DFT results

crystal & system & theory & remark & distance from Mo to its nearest atom [Å] \\
\hline
an extra Mo atom in amorphous CaMgSi2O6 & charge +2, mean over cells' lowest sites & r²SCAN & this method missed its lab check; a learned potential made the glass & 1.97 \\